Simulation summary

Formula  Space group  System  Method  Remark  Result
Bi2BaF12  P-1, #2  -  SevenNet-l3i5+D3(BJ) (machine-learned potential)  -  mean atomic volume 15.9 A^3/atom
ZnNi2Co  I4/mmm, #139  Ir atom occupying a Co lattice site, 1 in 8  N12  doubtful: it includes the strain energy of another functional's geometry  substitution energy E_sub -0.02 eV
Cr5Ba5O14  P-3m1, #164  Mo atom occupying a Cr lattice site (site 3 of 3), 1 in 5  r2SCAN+rVV10  not the ground state; doubtful: the run may have ended in a false, metastable or unconverged electronic or spin state  total magnetization of the cell 12 μB
manganese(II) nitride  I4/mmm, #139  F atom occupying a N lattice site, 1 in 16  PBEsol  -  DOS within ~0.4 eV of EF 0.650 states/eV per atom; spin polarization around the Fermi energy 0.42 %; total magnetization of the cell 0.353 μB; maximum local spin moment 2.818 μB
AlAgCu2Ni  Pm, #6  -  MACE-MPA-0 (machine-learned potential)  -  polycrystalline shear modulus in the Voigt-Reuss-Hill approximation 41.48 GPa; E_Hill 111.3 GPa; maximum zone-centre phonon frequency ω_max of the modelled cell 347.1 cm-1; formation energy referenced to the R3m phases of NiCu3Al and NiAg3Al 40.24 meV atom⁻¹; ν (Hill average) 0.341; polycrystalline longitudinal elastic wave velocity vl 4.699 km s⁻¹
(100) Zn13Ni surface  C2/m, #12  10.4 Å film  PBEsol  -  DOS within ~0.2 eV of EF 0.291 states/eV per atom
FeAgF4  Cmcm, #63  Sn atom occupying a Fe lattice site, 1 in 6  HSE12s  not the ground state  computed width of the largest electronic gap close to EF 2.062 eV; computed HOMO-LUMO gap 1.818 eV; total magnetization of the cell 24 μB; maximum local spin moment 4.323 μB
PdSrSi3  I4mm, #107  -  PET-OMAD-S (machine-learned potential)  -  B0 90 GPa
(100) NiCo2TiSi2 surface  Pmn21, #31  7.2 Å film  OFR2  -  DOS within ~0.2 eV of EF 0.717 states/eV per atom
Ta4N5  I4/m, #87  Sb atom occupying a Ta lattice site, 1 in 16  r2SCAN+SOC  -  DOS within ~0.4 eV of EF 0.187 states/eV per atom
GaCuOS  P21/c, #14  -  r2SCAN  -  mean atomic volume 16.8 A^3/atom
Ag4CuIn  P3m1  (11-20) surface, 7.3 Å film  HSE12  doubtful: it includes the strain energy of another functional's geometry  surface energy 0.71 J/m2
(001) W2Ti surface  I4/mmm, #139  19.0 Å film  r2SCAN  -  computed E_gap 0.00 eV
(001) SnTi2 surface  Cmcm, #63  4.4 Å film  HSE06  -  WF 4.08 eV
Sr5Al5Sn  P-6m2  Pb substituting for Al (3-fold site), 1 in 20  r2SCAN+SOC  -  DOS within ~0.4 eV of EF 0.322 states/eV per atom
K5H4F  Immm, #71  Cl atom occupying a F lattice site, 1 in 5  vdW-DF-C09  -  computed width of the largest electronic gap close to EF 3.585 eV; computed HOMO-LUMO gap 3.585 eV
(100) ordered Hf0.8Ti0.2C surface  I4/m, #87  3.6 Å film  r2SCAN  -  computed E_gap 0.00 eV
Zn3Pt4ScSr2  C222, #21  -  r2SCAN+D3(BJ)  -  DOS within ~0.4 eV of EF 0.412 states/eV per atom
(100) In5Cu surface  I4/mcm, #140  3.5 Å film  WC  -  WF 3.89 eV
2H-barium nickelate  -  -  LDA+U  -  C44 8.40 GPa; ν (Hill average) 0.360
Rb2TcBr2I4  C2/m  -  r2SCAN  -  mean atomic volume 37.3 A^3/atom
SnAuPdSb  -  (11-20)-oriented film, about 8 Å thick, with Si for the outermost Sn  optPBE-vdW  -  computed E_gap 0.00 eV
MgCd2HgTe4  R3m  (11-20) surface, 4.6 Å film  PET-OMat-S (machine-learned potential)  -  surface energy 0.16 J/m2
(100) ordered Ga0.2Al0.8N surface  I-4, #82  10.4 Å film  HSEsol  -  computed lowest direct band-gap energy E_dir 1.961 eV